Simulation summary

When Rh_In in indium monophosphide is calculated with HSE06, the distance from the Rh atom to its nearest neighbour, P (charge 0) is 2.30 Å, the displacement of the Rh atom from the lattice site (charge 0) is 0.21 Å, the distance from the Rh atom to its nearest neighbour, P (charge -1) is 2.29 Å and the displacement of the Rh atom from the lattice site (charge -1) is 0.12 Å.